First-principles data

Ca2Rh2GaSn3 in Cm was studied in r2SCAN meta-GGA, where its nearest neighbours (Rh–Ga) equals 2.60 Å, its nearest neighbours (Rh–Sn) equals 2.67 Å and its nearest neighbours (Ca–Rh) equals 2.93 Å. Cl4 K1 Na1 Zn1 in P21/m was studied in r2SCAN+rVV10 shifted to the HSE06 gap, where its onset of direct absorption at 1 per μm equals 6.02 eV, its calculated onset above band gap equals 0.06 eV, its onset of direct absorption at 10 per μm equals 6.77 eV, its direct absorption at 589 nm equals 0.00 per μm and its efficiency of an ideal solar cell 0.5 μm thick by direct absorption equals 0.0 %.